## a Si dangling bond (backed by three O) near the interface of SiO2 on Si0.75Ge0.25(110) strained to Si, 4.3 Å into the amorphous SiO2 from interface 2, total charge 0, reaction: Si• + HF → Si-F + H
r2SCAN + transition-state theory with a kT/h prefactor results
remark: one path at one site in one model; not checked against measurements
log10 of the zero-point-corrected forward rate per second (at 125 °C): 6.0
log10 of the zero-point-corrected forward rate per second (at 400 °C): 9.1
log10 of the zero-point-corrected reverse rate per second (at 125 °C): -9.2
log10 of the zero-point-corrected reverse rate per second (at 400 °C): 0.0

## tantalum-doped In<sub>2</sub>O<sub>3</sub> (Ia-3) containing 9.5×10²⁰ cm⁻³ of substitutional Ta_In (3.12% of that sublattice), uncharged dopants in a regular array, each next to 6 oxygen atoms, r2SCAN lattice as before doping, point symmetry 2 at the dopant, SOC ignored
DFT (r2SCAN) results
remark: not checked against measurements; another form is close in energy, and other methods may prefer it
mean energy of the lowest Ta d level in the conduction band (above the valence band edge): 4.24 eV
bottom of the lowest Ta d level in the conduction band (above the valence band edge): 3.99 eV
top of the lowest Ta d level in the conduction band (above the valence band edge): 4.37 eV
filling of the lowest Ta d level in the conduction band: 0.0 %
share on Ta of the lowest Ta d level in the conduction band: 53 %

## compacted amorphous SiO<sub>2</sub>, reaction Si-O + HF → Si-F + H-O of one molecule with one Si-O bond, one site picked for a low TS, d(Si–O) = 1.65 Å, CN(attacked Si) = 4 O, CN(leaving O) = 2 Si, θ(Si–O–Si) = 124°, pre-reactive complex
r2SCAN+rVV10 results
remark: the glass is a bond-switching model
distance from the attacked Si to the leaving O: 1.68 Å
distance from the attacked Si to the molecule's F: 1.95 Å
distance from the molecule's F to the transferred H: 1.02 Å
distance from the leaving O to the transferred H: 3.04 Å

## a 6-atom Ir cluster on bare IrO2(110), lowest form found, unreacted with the surface
RPBE results
remark: the same calculation in r2SCAN+rVV10 missed its lab check; may include a change of the surface itself; the thin slab distorts
binding energy per atom against isolated adatoms (positive if bound): 1.64 eV
energy to detach one atom as an isolated adatom: 1.30 eV
energy per atom relative to the bulk metal: 1.44 eV
binding energy per atom against free atoms (positive if bound): 5.09 eV
energy to split into adsorbed clusters of 4 and 2 atoms: 1.98 eV
energy to split into adsorbed clusters of 3 and 3 atoms: 2.96 eV